Computed values

Crystal, System, Functional, "Highest occupied level of the slab (after the step, with any gaseous product gone, relative to vacuum) [eV]", "Lowest unoccupied level of the slab (after the step, with any gaseous product gone, relative to vacuum) [eV]", "Change in the cell's outward dipole (after the step, with any gaseous product gone, from the surface before the step) [e Å]"
OH-terminated α-cristobalite SiO₂(101) with 4.9 OH nm⁻² as single silanols, "reaction O-AlEt2* + H2 → O-AlHEt* + C2H6 (co-reactant's ligand exchange; following O-H* + AlEt3 → O-AlEt2* + C2H6; the grafted Al is bonded to one O and one OH of the surface), 1.63 nm² cell", r2SCAN+rVV10, -6.44, -1.70, -0.08